First-principles data

formula, space group, system, functional, remark, result
corundum (aluminium oxide), -, "molybdenum on the aluminum site (MoAl), charge +1, spin 1, about C1 symmetry, nucleus: Al with 6 O at 1.85 to 1.98 Å, 3.55 Å from the atom with the most spin, mean of 2 alike", DD-PBE0 on HSE06 geometries, -, quadrupole coupling constant CQ(²⁷Al) 1.55 MHz; Voronoi spin population of the atom 0.003 electrons
wurtzite aluminium nitride, P6₃mc, "gallium on the aluminum site neighboring lithium on the aluminum site (GaAl–LiAl), charge 0, spin 1, about Cs symmetry, nucleus: Al with 4 N at 1.86 to 1.89 Å, 1.89 Å from the atom with the most spin, mean of 2 alike", r2SCAN on HSE06 geometries, "the sign means little, as η is near 1", quadrupole coupling constant CQ(²⁷Al) 3.41 MHz